DFT-HSE06 run on CaIn2As2 (R-3m) finished: theoretical bandgap energy = 0.4 eV
DFT-r2SCAN run on NaBeN (P213, cubic) finished: theoretical bandgap energy = 2.8 eV
DFT-HSE06 run on Rb4Gd2MgHfO8 (Cmcm) finished: theoretical band-gap energy (incl. SOC) = 4.79 eV
DFT-r2SCAN run on NiPtGe2 (Pmn21, orthorhombic), (012) surface plane, no spin finished: surface energy σ = 1.3 J m-2
DFT-r2SCAN run on WCoSi (Pnma, orthorhombic) finished: bulk modulus B0 = 274 GPa
HSE06 (on a learned potential's structures, which DFT didn't relax again where its forces were small, with any size correction from that potential's own relaxations, and in HSE06's lattice) run on cubic lanthana, ion: Cu, by: interstitial, directions: 1 finished: HSE06-calculated migration energy Em of Cu_i along the easiest route = 1.35 eV
DFT-r2SCAN run on NbMo3O11 (R3m, rhombohedral) finished: formation energy per atom = -2.2 eV atom⁻¹
DFT-r2SCAN run on TlGdSe2 (P63/mmc, hexagonal) finished: volume = 30 Å^3/atom
band alignment (HSE06, as a correction to r²SCAN) run on GdTaO4 (P2/c), (010) surface, against: SiC finished: HSE06 electron injection barrier from cubic SiC = 1.46 eV, HSE06 valence band offset (hole barrier) from cubic SiC = 1.97 eV, lowest carrier injection barrier from cubic-phase SiC calculated with HSE06 for the lowest-energy facet = 1.46 eV
DFT-r2SCAN run on Cu4Zr6N6Se5 (R-3m, rhombohedral) finished: ρ = 6.58 g cm⁻³, decomposition energy (negative if stable) = 63 meV/atom, energy of cohesion = 5.67 eV atom⁻¹, density of states at the Fermi level = 0.07 per eV per atom
DFT-r2SCAN run on CsRu4Si2As2 (P4/mmm, tetragonal) finished: total magnetic moment per atom = 0.0 Bohr magnetons per atom
DFT-r2SCAN run on Li4SiO4 (Cmcm) finished: theoretical bandgap energy = 6.2 eV
PBEsol, at the ground state's structure run on K3GdSc2O6 (C2/m, monoclinic) finished: estimated energy of the trivalent cerium 5d state below the bottom of the conduction band = 0.38 eV
r²SCAN+U run on Na5TlCo2Hf2V6O24 (C2/c, monoclinic) finished: bulk modulus B0 = 79 GPa
DFT-r2SCAN run on TaW6N8 (P63/mmc, hexagonal) finished: total magnetic moment per atom = 0.0 Bohr magnetons per atom
DFT-HSE06 run on Pb(SO4)F2 (P21/c, monoclinic) finished: theoretical bandgap energy = 2.9 eV
DFT-PBEsol run on Sc3Ti3N5 (C2/m), (13-3) surface finished: surface energy σ = 1.5 J m-2
the study of doping limits (r²SCAN, against HSE06's band edges) run on zinc hexafluorogermanate (ZnGeF6) (R-3, rhombohedral) finished: p-type doping limit relative to the valence band maximum = 0.49 eV, n-type doping limit below the conduction band minimum = 0.35 eV
G₀W₀@r²SCAN run on Mg2ScAlO5 (R3m, rhombohedral) finished: theoretical QP gap at the G0W0 level = 6.58 eV
revTPSS run on lanthanum monosilicide (LaSi) (I41/amd, tetragonal) finished: formation energy per atom = -0.8 eV atom⁻¹ [experiment: LaSi (Pnma): formation enthalpy -130 kJ/mol (298 K)]
DFT-r2SCAN run on MoGaGe (Fdd2, orthorhombic), slab: large finished: r2SCAN-calculated oxygen adsorption energy ΔE_O = -0.51 eV
DFT-r2SCAN run on CuCo5Te8 (F-43m, cubic) finished: ρ = 7.47 g cm⁻³, decomposition energy (negative if stable) = 28 meV/atom, energy of cohesion = 3.39 eV atom⁻¹, density of states at the Fermi level = 0.25 per eV per atom
DFT-r2SCAN run on Cs2Hg3C22 (P-1, triclinic) finished: formation energy per atom = 0.0 eV atom⁻¹
r²SCAN+D4 run on (H3O)UO2(HSeO3)(SeO4) (P21/c, monoclinic) finished: volume = 13 Å^3/atom